Cd₂Si₂AsP₃ in C2, #5 by HSE (remark: doubtful: it includes the strain energy of another functional's geometry) → energy of mixing ΔE_mix (reference states: CdSiP₂ and CdSiAs₂, both in space group I-42d) 3.604 meV/atom